DFT results

| Compound | System | Theory | Remark | Initial-state energy (molecule next to the bond) referenced to the free gas and the bare glass [eV] |
|---|---|---|---|---|
| porous organosilicate glass (SiCOH) with two methyl groups to three Si (modelled as Si27C18O45H54) | reaction Si-CH3 + NH3 → Si-NH2 + CH4 of one molecule with one Si-CH3 bond, at one 1.84 Å bond picked for a low transition state and for a low product, with the attacked Si bonded to 3 O and 1 C, and the leaving C to 3 H and 1 Si at angles of 111°, 111° and 111° to the bond | r2SCAN+rVV10 | not checked against measurements; the glass is a bond-switching model | -0.39 |
| amorphous Si36N22C28H54 (SiCN:H, [H] = 39 at.%) | reaction Si-CH3 + H2O → Si-OH + CH4 of one molecule with one Si-CH3 bond, one site picked for a low-lying TS, d(Si–C) = 1.87 Å, attacked Si bound to 2 N + 2 C, leaving C to 3 H + 1 Si, ∠Si–C–X = 109°, 110°, 114° | r2SCAN on r2SCAN+rVV10 geometries | not checked against measurements; the glass is a bond-switching model | -0.40 |